Simulation summary

At the r2SCAN level, a V_Al^× center in CuHg2AlS4 (I-4) (Al-rich) (remark: ends as Cu on Al's site beside a vacancy of Cu) shows a formation energy of 3.95 eV.

According to r2SCAN, a neutral Ag vacancy in PtAg3 (Pm-3m) (Ag-rich) (remark: ends as Pt on Ag's site, 5.0 Å from a vacancy of Pt) has a change of net moment of 0.0 μB.

At the r2SCAN level, Rb2CuV2O4(PO4)2 (P21/c) (at 300 K) shows a median speed (heat carriers) of 1.4 km/s.

At the r2SCAN with HSE06 band edges level, a Ta_Al center in alumotantite (AlTaO4) (in the growth that favours it most) (remark: further charges may be stable) shows a formation energy with Fermi level at valence band top (charge 0) of 1.43 eV.

At the r2SCAN with spin–orbit coupling level, FeNi9Sb2 (P4/mmm) shows a magnetic anisotropy constant of -0.38 MJ/m³ and a magnetic anisotropy energy of -0.057 meV per magnetic atom.

According to r2SCAN, MgSe2O7 (P-1) (at 300 K) has a median lifetime (heat carriers) of 6.2 ps.

At the r2SCAN+rVV10 level, CdAlSbSe (R3m) shows a rms displacement along one axis at 0 K (Cd) of 0.047 Å, a rms displacement along one axis at 0 K (Al) of 0.054 Å, a rms displacement along one axis at 0 K (Sb) of 0.041 Å and a rms displacement along one axis at 0 K (Se) of 0.045 Å.

According to r2SCAN, MnVSe3 (P21/m) has an energy above hull of 25 meV/atom, a cohesive energy of 3.97 eV/atom, a states at Fermi level of 0.52 per eV per atom, an unenhanced Sommerfeld coefficient of 6.15 mJ/(mol K²) and a density of 5.52 g/cm³.

At the r2SCAN+rVV10 level, C12H10HgSe2 (P21/c) shows a field gradient Vzz (Hg) of -57.8 ×10²¹ V/m², a field gradient's asymmetry (Hg) of 0.34, a quadrupole coupling size (Hg) of 541 MHz and a highest NQR line (Hg) of 276 MHz.

At the HSE06 level, SrGaTeO6 (P-31c) shows a calculated band gap of 0.56 eV.

According to r2SCAN with spin–orbit coupling, Co2NiPt8 (C2/m) has a magnetic anisotropy constant of 3.04 MJ/m³, a magnetic anisotropy energy of 0.99 meV per magnetic atom, a magnetic anisotropy field of 14 T, a magnetic hardness parameter of 3.57 and a bound on the energy product of 59 kJ/m³.

At the r2SCAN with HSE06 band edges level, an Y_i center in Y3ScO6 (Cmc21) (in the growth that favours it most) (remark: further charges may be stable) shows a formation energy with Fermi level at valence band top (charge +3) of -8.36 eV, a formation energy with Fermi level at valence band top (charge +2) of -4.69 eV and a formation energy with Fermi level at valence band top (charge +1) of -0.22 eV.

At the r2SCAN with spin–orbit coupling level, Sc2NbCo2 (Immm) shows an orbital moments (spins along [1 0 0.07], Sc) of -0.004 μB, an orbital moments (spins along [1 0 0.07], Co) of 0.032 μB, an orbital moments (spins along [−0.36 0 1], Sc) of -0.001 μB and an orbital moments (spins along [−0.36 0 1], Co) of 0.022 μB.

At the r2SCAN with HSE06 band edges level, a Cd_Ag center in AgMoO2(PO4) (P21/c) (site 4e at 0.37 0.7 0.86, in the growth that favours it most) (remark: further charges may be stable) shows a formation energy with Fermi level at valence band top (charge 0) of 0.75 eV.

According to r2SCAN+rVV10, the CuPd(110)/LiGaO2(100) interface (remark: this method failed a lab check: a work of adhesion's change between two substrates) has a work of separation of 1.02 J/m², a work of adhesion (at most twice the metal's surface energy) of 1.02 J/m² and a contact angle of 118 degrees.

At the r2SCAN with spin–orbit coupling level, NaBiVCl6 (P-31c) shows a magnetic anisotropy constant of -0.26 MJ/m³ and a magnetic anisotropy energy of -0.37 meV per magnetic atom.

At the r2SCAN level, 193Ir Mössbauer spectroscopy of MoNiIr (Imm2) shows a quadrupole splitting (Ir) of 1.58 mm/s, a field gradient Vzz (Ir) of 9.86 ×10²¹ V/m² and a field gradient's asymmetry (Ir) of 0.47.

According to r2SCAN with HSE06 band edges, a Pb_Bi center in gamma-BiB3O6 (P21/c) (in the growth that favours it most) has a formation energy with Fermi level in mid gap of 0.19 eV.

According to r2SCAN, YPtCuSi2 (I-4m2) has a field gradient Vzz (Y) of 0.04 ×10²¹ V/m², a field gradient Vzz (Pt) of -7.52 ×10²¹ V/m² and a field gradient's asymmetry (Pt) of 0.00.

At the HSE06 level, Rb3Na2GaF9 (P-3m1) shows a sizes of the largest moments within atomic spheres (F) of 0.34 μB.

According to HSE06 with spin–orbit coupling, BaLaCuTe2Se (Cmcm) has a undoped Seebeck coefficient (b, 600 K) of -70 μV/K.

According to r2SCAN, 193Ir Mössbauer spectroscopy of SrIr2Ga2B (P4/mmm) has a quadrupole splitting (Ir) of 3.37 mm/s, a field gradient Vzz (Ir) of 21.8 ×10²¹ V/m² and a field gradient's asymmetry (Ir) of 0.05.

According to r2SCAN, SrAu2Si2 (I4/mmm) has a quadrupole coupling size (Au) of 54.9 MHz and a highest NQR line (Au) of 27.5 MHz.

According to r2SCAN, Ni3Pt2 (I4/mmm) has a field gradient Vzz (Pt) of 3.57 ×10²¹ V/m² and a field gradient's asymmetry (Pt) of 0.00.

According to HSE06, TlPbTmCl6 (P-31c) (remark: 4f levels left out) has a calculated band gap with spin-orbit coupling of 4.24 eV and a calculated least direct gap with spin-orbit coupling of 4.27 eV.

At the r2SCAN with spin–orbit coupling level, Nb2Co12P7 (P-6) shows a magnetic anisotropy constant of 0.30 MJ/m³, a magnetic anisotropy energy of 0.036 meV per magnetic atom, a magnetic anisotropy field of 1.5 T, a magnetic hardness parameter of 1.26 and a bound on the energy product of 47 kJ/m³.

According to r2SCAN with spin–orbit coupling, Mn2Ni5Sn (Pbam) has an orbital moments (spins along c, Mn) of 0.015 μB and an orbital moments (spins along a, Mn) of 0.017 μB.

According to r2SCAN, SrCaAl4O8 (Imm2) (remark: signs depend on the cell's orientation) has a second-harmonic coefficient (d32) of 0.47 pm/V, a second-harmonic coefficient (d31) of 0.42 pm/V and a second-harmonic coefficient (d33) of -0.29 pm/V.

At the HSE06 level, a H_i-Al_Ge pair in α-quartz GeO2 (P3121) (remark: the host may rearrange around Al_Ge–H_i(-2); at or just beyond a band edge in HSE06) shows a transition level above valence band (0/-2) of 5.63 eV and a transition level below conduction band (0/-2) of -0.08 eV.

According to r2SCAN with spin–orbit coupling, electrons in Zn5SeS4 (P3m1) has a highest power factor over relaxation time (300 K) of 1.7 ×10¹⁰ W/(m K² s), a highest power factor over relaxation time (600 K) of 4.2 ×10¹⁰ W/(m K² s) and a highest power factor over relaxation time (900 K) of 7.7 ×10¹⁰ W/(m K² s).

According to r2SCAN, Rh2MnSi (Fm-3m) has a bulk modulus of 228 GPa.

At the r2SCAN level, 193Ir Mössbauer spectroscopy of NiIrB (Fdd2) shows a quadrupole splitting (Ir) of -3.55 mm/s, a field gradient Vzz (Ir) of -21.9 ×10²¹ V/m² and a field gradient's asymmetry (Ir) of 0.56.